With RPBE//rev-vdW-DF2, we obtain for the reaction OH* → H* + O* on Si-terminated ZrSi2(021) (axes c < a < b) (remark: not checked against measurements) a reaction energy (each species adsorbed separately) of -0.47 eV.
Calculations on the reaction SiBrI2* → SiI2* + Br* on Si-terminated NbSi2(10-12) with harmonic transition-state theory on rev-vdW-DF2 (remark: this method missed its lab check on barriers; the surface itself rearranges) yield a log10 of the backward rate constant in s⁻¹ (300 °C, per site at unit coverages) of 5.8.
With r2SCAN ΔSCF on r2SCAN+rVV10 geometries, we obtain for a C atom (in CH3; bonded to 3 H, and to 3 Ru of the surface; one of 2 alike) of reacted GaMe3 (split into CH3Ga (on Ru) and 2 × CH3 (on Ru)) on Ru(0001) (clean surface) (surface concentration Γ = 0.99 nm⁻²) (remark: its lab check passed, but had no case like this; other products may be lower) a core-level C 1s binding energy (from the Fermi level, calibrated to one measured line) of 284.15 eV.
Calculations on the reaction C6H15Si* + H2 → C6H16Si + H* at a full inhibitor layer of butyl(dimethylamino)dimethylsilane (bound by SiMe2(nBu)(NMe2) + H* → SiC6H15* + C2H7N; 0.7 per nm²) on methylated a-SiO2 (SiOCH model) with 2.8 Si-CH3 and 1.4 OH per nm² (A = 1.45 nm² per cell) with rev-vdW-DF2//r2SCAN+rVV10 (remark: r2SCAN+rVV10 missed its lab check on layers' densities and losses; one patch of a glass that a learned potential made; the slab may have a lower form) yield an activation barrier (from the adsorbed state) of 2.50 eV, a transition-state energy (relative to the separated reactants) of 2.46 eV, a reaction energy (from the separated reactants to the adsorbed products) of 1.03 eV, a reaction energy (from the separated reactants to the separated products) of 1.58 eV and a desorption energy of the gaseous product of 0.55 eV.
With rev-vdW-DF2, we obtain for the reaction Ti(CH3CH(CH3)O)2(NH3)* → Ti(CH3CH(CH3)O)(NH3)* + CH3CH(CH3)O* on N/Ti-terminated TiN(100) a Ti-O distance in the transition state (breaking bond) of 3.17 Å, a magnitude of the transition state's imaginary frequency (rigid slab) of 17 cm-1, a net Bader charge on the adsorbate in the transition state of 0.04 e and a zero-point correction to the forward barrier of -0.02 eV.
With r2SCAN+rVV10, we obtain for SiHMe3 adsorbed on chlorinated monoclinic HfO2(-111), with 2.3 terminal Cl and 6.9 bridging Cl per nm² (molecular adsorption, coverage 0.76 nm⁻²) (remark: not checked against measurements) an adsorption energy (negative if bound) of -0.39 eV.
Calculations on an extra Cu atom in amorphous ZrO2 (Fermi level at mid-gap) with PBEsol on r2SCAN geometries (remark: not checked against measurements; a learned potential made the glass) yield a most stable charge state of 1 e.
With RPBE ΔSCF on r2SCAN+rVV10 geometries, we obtain for a surface Ru atom (bonded to 6 Al and 4 Ru, and to C and O of the adsorbate; 0.1 Å above the adsorbate-free surface's top heavy atom) beside intact adsorbed HCOOH on RuAl(110) (clean surface) (surface concentration Γ = 1.00 nm⁻²) (remark: its lab check passed, but had no case like this; its calibration, in a metal, may not carry over; at best metastable, as a reacted form is lower) a core-level Ru 3d5/2 binding energy (from the Fermi level, calibrated to one measured line) of 279.18 eV.
Calculations on the reaction H* + H* → H2(g) (recombinative desorption; both atoms leave one Ge atom) with both atoms from the first of two neighbouring top atoms that aren't dimerised (GeH-H and GeH-H) on H-covered Si(001)-2×1, with its top three layers of Ge (A = 2.36 nm² per surface cell) with rev-vdW-DF2//r2SCAN+rVV10 (remark: not checked against measurements; includes a rearrangement after desorption) yield a desorption energy of the gaseous product of -0.27 eV.
With optB86b-vdW, we obtain for the 2D heterojunction of monolayer GaSe and polar α-In2Se3-structured monolayer Ga2Se3 ((1×1)/(1×1) heterostructure, polar layer lattice-matched by strain and polarized away from the GaSe on its six-coordinate side) (remark: not checked against measurements) a valence band maximum relative to the vacuum above of -5.799 eV and a conduction band minimum relative to the vacuum above of -4.939 eV.
Calculations on gaseous NbF2Cl (name: chlorodifluoroniobium) with ωB97M-V//ωB97X-D3(BJ) (remark: not checked against measurements; a ground state's spin is unsure) yield an adiabatic electron affinity of 1.29 eV and an anion vertical detachment energy of 1.81 eV.
Calculations on the surface reaction C2H2_ads → CHC_ads + H_ads on Al3Sc(111), Al/Sc termination with rev-vdW-DF2 yield a C-H distance in the transition state (breaking bond) of 1.57 Å, a magnitude of the transition state's imaginary frequency (rigid slab) of 1086 cm-1, a net Bader charge on the adsorbate in the transition state of -1.99 e and a zero-point correction to the forward barrier of -0.19 eV.
Calculations on the Au_Si–Sb_Si complex in diamond cubic silicon (space group Fd-3m, cubic) (spin state with total moment 2 μB for defect charge 0 and 1 μB for defect charge -1) with DD-r2SCAN + one-dimensional multiphonon theory with HSE06 coupling (remark: the spin is unsure; from an extrapolated curve; other routes probably dominate; such values missed their lab check badly, and real capture can be far faster) yield a direct multiphonon capture cross-section at 300 K (hole capture at charge -1) of 1e-21 cm².
With HSE06, we obtain for N on O's site in amorphous In2O3 (at an O site originally bonded to In at 2.09 Å, In at 2.10 Å, In at 2.17 Å, Fermi level at the conduction band minimum, against ½N2 and ½O2) (remark: a learned potential made the glass; not checked against measurements, and a related check on crystals missed; one site in one model) a formation energy (charge +1) of 5.46 eV and a formation energy (charge -1) of 4.76 eV.
With r2SCAN+rVV10//rev-vdW-DF2, we obtain for CNC(CH3)(O)NC/Ni(111) (remark: the same calculation in rev-vdW-DF2 missed its lab check) a formation energy (against CH4(g), NH3(g), H2O(g) and H2(g)) of 7.06 eV.
Calculations on an adlayer of NH2 on Ir(211) (1.09 nm² cell) with rev-vdW-DF2 (remark: the surface itself rearranges; at best metastable in rev-vdW-DF2) yield a work function (17.4 per nm²) of 3.36 eV and a mean Bader charge per adsorbate (17.4 per nm²) of -0.31 e.
Calculations on Ir(CH3)F5* → IrF5* + CH3* on Al/Ir-terminated IrAl(110) with harmonic transition-state theory on r2SCAN+rVV10//rev-vdW-DF2 (remark: the same calculation in rev-vdW-DF2 missed its lab check on barriers; only an estimate, as no saddle converged) yield a log10 of the forward rate constant in s⁻¹ (200 °C) of -0.1, a log10 of the forward rate constant in s⁻¹ (300 °C) of 2.1, a log10 of the forward rate constant in s⁻¹ (400 °C) of 3.8 and a log10 of the backward rate constant in s⁻¹ (300 °C, per site at unit coverages) of -7.6.
Calculations on the reaction Cl* + SiMe3* → SiMe3Cl (ligand's removal by a reducing agent's fragment; following SiMe3Cl → SiMe3* + Cl*; the grafted Si is bonded to three W of the surface) on unpassivated W(110) surface (A = 1.13 nm² per surface cell) with RPBE//r2SCAN+rVV10 (remark: not checked against measurements; a higher saddle may lie on the way) yield an activation barrier of 1.65 eV, a reverse barrier (from the adsorbed products) of 0.58 eV and an overall barrier (largest rise from any state to a later one, desorption included) of 1.65 eV.
With ωB97M-V//ωB97X-D3(BJ), we obtain for the gas-phase DEA reaction SnH2(CF3) + e⁻ → SnH(CF3)⁻ + H (remark: not checked against measurements) a thermochemical threshold energy at 0 K of 0.18 eV.
With LAK on r2SCAN geometries, we obtain for an O atom (neighbours Ga at 1.84 Å (which has 4 O), In at 2.17 Å (5 O), In at 2.25 Å (5 O), In at 2.42 Å (5 O); 3.09 Å from the defect) at an O vacancy (charge +1; the missing O was bonded to 4 In; nearest metals In at 2.0 Å, In at 2.2 Å, In at 2.3 Å, In at 3.0 Å and Ga at 3.2 Å) in non-crystalline In-Ga oxide of metal composition In:Ga = 3:1 (remark: a learned potential made the glass; it may ionize in a larger cell; this form is never the stable one in HSE06) a net s spin on the atom (in its PAW sphere) of 0.009 electrons and a net p spin on the atom (in its PAW sphere) of 0.049 electrons.
With transition-state theory on r2SCAN+rVV10 (no better than guessing on published processes), we obtain for the initial uptake of bis(ethylcyclopentadienyl)ruthenium after the inhibitor benzotriazole (100 Pa; a full layer wherever it stays) on bare Ru(0001) against amorphous Si3N4 having 4.3 NH2 and 4.3 NH sites per nm² (precursor pressure at the surface 10 Pa) (remark: this method missed its lab check on sticking probabilities; first steps on ideal surfaces, not a film's selectivity; one patch of a glass that a learned potential made; the slab has a lower form; this approach missed its lab check on selectivity; uptake on Ru(0001) may be too high; uptake on Si3N4 may be too low) a log10 of the uptake rate on Ru(0001) over that on Si3N4 (150 °C) of 74.2, a log10 of the uptake rate on Ru(0001) over that on Si3N4 (250 °C) of 61.1 and a log10 of the uptake rate on Ru(0001) over that on Si3N4 (350 °C) of 52.1.
With LAK, we obtain for LuAgSn (space group P-62m) (r2SCAN structure) a product ρλ of resistivity and mean free path (constant mean free path, along a) of 97.6 ×10⁻¹⁶ Ω m², a product ρλ of resistivity and mean free path (constant mean free path, along c) of 45.4 ×10⁻¹⁶ Ω m² and a product ρλ of resistivity and mean free path (constant mean free path, from the conductivity's mean over directions) of 70.6 ×10⁻¹⁶ Ω m².
Calculations on the reaction of adsorbed SiH4 with adsorbed Br to form adsorbed SiH3 and adsorbed HBr on the Si-terminated (112) surface of WSi2 in the tetragonal structure with harmonic transition-state theory on optB88-vdW//rev-vdW-DF2 (remark: the same calculation in rev-vdW-DF2 missed its lab check on barriers) yield a log10 of the forward rate constant in s⁻¹ (200 °C, per site at unit coverages) of -3.0, a log10 of the forward rate constant in s⁻¹ (300 °C, per site at unit coverages) of -0.5, a log10 of the forward rate constant in s⁻¹ (400 °C, per site at unit coverages) of 1.2 and a log10 of the backward rate constant in s⁻¹ (300 °C, per site at unit coverages) of 6.4.
With r2SCAN+rVV10, we obtain for Zn/Si co-substituted wurtzite AlN with cation-site fractions of 4.17% Zn and 4.17% Si (fully relaxed, single Al44Zn2Si2N48 SQS) a mean Bader charge of Al of 2.50 e, a mean Bader charge of Zn of 1.10 e, a mean Bader charge of Si of 3.15 e and a mean Bader charge of N of -2.47 e.
With CCSD(T)//ωB97X-D3(BJ), we obtain for the gas-phase ion-pair formation e⁻ + SiMeF3 → SiMeF2⁺ + F⁻ + e⁻ (remark: not checked against measurements) a thermochemical threshold energy at 0 K of 11.43 eV.
Calculations on an O atom (bonded to 1 In and 2 Zn; to 1 In and 3 Zn without the defect; 2.95 Å from the defect) at an O vacancy holding one H (charge +1; as H on metal; the missing O was bonded to 1 In and 3 Zn; nearest metals Zn at 1.9 Å, Zn at 2.0 Å, In at 2.4 Å, Zn at 2.8 Å and Zn at 3.1 Å) in non-crystalline In-Zn oxide of metal composition In:Zn = 1:5 with r²SCAN (remark: such values missed their lab check; a learned potential made the glass) yield a quadrupole coupling C_Q of ¹⁷O of 3.95 MHz and a field-gradient asymmetry η of 0.39.
Calculations on Cr on Ga's site in wurtzite GaN (space group P63mc) (charge +1, spin 1, about C3v symmetry, nucleus: Cr with 4 N at 1.87 to 1.88 Å, part of the defect and with the most spin) with r2SCAN on HSE06 geometries (remark: not checked against measurements) yield a quadrupole coupling eQVzz/h of ⁵³Cr of -1.21 MHz.
Calculations on a Zn_Ni center in nickel monosilicide (NiSi) (space group Pnma, orthorhombic) with RPBE (remark: not checked against measurements) yield a formation energy relative to that of Zn's most stable site (extreme Ni-rich limit, where a native defect costs no energy) of 2.78 eV, a formation energy relative to that of Zn's most stable site (extreme Si-rich limit, where a native defect costs no energy) of 0.00 eV and a formation energy relative to that of Zn's most stable site (chemical potentials midway between their two extremes) of 0.91 eV.
Calculations on a Ga atom (bonded to 4 O at 1.81 to 1.95 Å) in low-density amorphous structure of InGaZnO4 at 4.75 grams per cubic centimetre (sample 1, generated by quenching, no defect introduced) with HSE06 on r2SCAN geometries (remark: such values missed their lab check; a learned potential made the glass) yield a quadrupole coupling C_Q of ⁷¹Ga of 25.6 MHz.
With optB88-vdW//rev-vdW-DF2, we obtain for surface-bound SiHCl on silicon-terminated TaSi2(10-12) (remark: the same calculation in rev-vdW-DF2 missed its lab check) a formation energy (against SiH4(g), HCl(g) and H2(g)) of -1.52 eV.
Calculations on a surface Si atom (bonded to 3 N, and to C of the adsorbate; 0.2 Å below the adsorbate-free surface's top heavy atom) beside intact adsorbed InMe3 on bare β-Si3N4 (0001) surface (surface concentration Γ = 0.67 nm⁻²) with HSE06 ΔSCF on r2SCAN+rVV10 geometries (remark: its lab check passed, but had no case like this; the surface is metastable, as it has a lower form; partly dissociated, with a bond stretched by over 18%; at best metastable, as a reacted form is lower) yield a core-level Si 2p3/2 binding energy (from the vacuum level of the adsorbate-free surface, calibrated to one measured line) of 106.07 eV and a core-level Si 2p3/2 binding-energy shift (relative to the substrate's own line) of -0.74 eV.
Calculations on monoclinic (P21/c) ZrO2 with Al on 12.5% of the cation sites and F on 6.25% of the anion sites (stress-free, one quasi-random Zr28Al4O60F4 cell) with LDA yield a mean static permittivity (at fixed strain) of 18.4, a lowest principal static permittivity (at fixed strain) of 15.6, a middle principal static permittivity (at fixed strain) of 19.0 and a highest principal static permittivity (at fixed strain) of 20.5.